Ge_Sb substitutional defect at a 90° Shockley partial with Ga core in cubic GaSb [#216] (Burgers vector 1/6⟨112⟩, line along ⟨110⟩, glide plane (111), core structure: glide set, with the double-period reconstruction, one defect per 17.3 Å of line) was studied in HSE06 on r2SCAN geometries (remark: not checked against measurements; an electronic state is unsure), where its most stable charge state (at the core, Fermi level at mid-gap) equals -1 e and its most stable charge state (in the bulk, Fermi level at mid-gap) equals -1 e.
Within HSE06 on r2SCAN geometries, an additional aluminum atom in the amorphous HfAl2O5 matrix (Fermi level at mid-gap) (remark: not checked against measurements; a learned potential made the glass) is found to have a most stable charge state of 3 e.
Within DD-PBE0 on r2SCAN geometries, a single Mg interstitial in borosilicate glass containing four B per 15 Si atoms (Fermi level at mid-gap) (remark: not checked against measurements; the glass is a bond-switching model) is found to have a most stable charge state of 2 e.
an extra Ti atom in amorphous HfAl2O5 (Fermi level at mid-gap) was studied in PBEsol on r2SCAN geometries (remark: not checked against measurements; a learned potential made the glass), where its most stable charge state equals 4 e.